First-principles data

r²SCAN+rVV10 predicts that a t-HfO2 (001) slab in vacuum (P42/nmc, 6 cation layers) (atomic oxygen chemisorbed as peroxide, 1 per side in each 25 Å² surface cell, axes of the 3.6 × 3.6 × 5.2 Å cell) (remark: the same calculation in HSE06 missed its lab check; it may have no barrier to the lower form; only metastable; the k-mesh can miss a band edge) has an ionisation energy I from bulk Ev at the face with higher E_vac of 8.30 eV and an IP (bulk VBM, lower-vacuum-level side) of 8.19 eV.